B at the Σ5 (310)[001] symmetric tilt grain boundary in fcc Cu, interstitial, 1.24 solute atoms per nm² by r2SCAN → shortest B-Cu distance 2.10 Å, Bader charge of the B solute -0.36 e, expansion normal to the boundary, relative to the clean one 0.06 Å
θ-CuAl2 (101)[010] STGB with interstitial B, with 4.34 solute atoms per square nanometre by r2SCAN (remark: a lower structure of the clean boundary exists; the solute changed the boundary's structure) → shortest B-Cu distance 2.16 Å, shortest B-Al distance 2.17 Å, Bader charge of the B solute -2.45 e, expansion normal to the boundary, relative to the clean one 0.18 Å